First-principles data

hybrid DFT (HSE06) predicts that β-SrAl<sub>2</sub>O<sub>4</sub> in P6<sub>3</sub> (temperature: 300) has a lattice thermal conductivity in its best direction at 300 K by the Boltzmann equation in HSE06 of 2.10 W/(m K), a mean lattice thermal conductivity with one isotope of each element at 300 K by the Boltzmann equation in HSE06 of 1.70 W/(m K), a share of the heat-carrying phonons' scattering that is by four-phonon collisions at 300 K by the Boltzmann equation in HSE06 of 12.4 %, a free path beyond which half of the heat is carried at 300 K by the Boltzmann equation in HSE06 of 2.9 nm, a lattice thermal conductivity along a at 300 K by the Boltzmann equation in HSE06 of 1.47 W/(m K) and a lattice thermal conductivity along b at 300 K by the Boltzmann equation in HSE06 of 1.47 W/(m K).

hybrid DFT (HSE06) predicts that Cd4OS3 in P-43m has a lattice thermal conductivity in its best direction at 300 K by the Boltzmann equation in HSE06 of 8.02 W/(m K).